Simulation summary

## orthorhombic CoFe<sub>2</sub>Pt<sub>4</sub>Ni<sub>5</sub> (Pmm2, no. 25)
MACE-MPA-0 (machine-learned potential) results
bulk modulus B: 215 GPa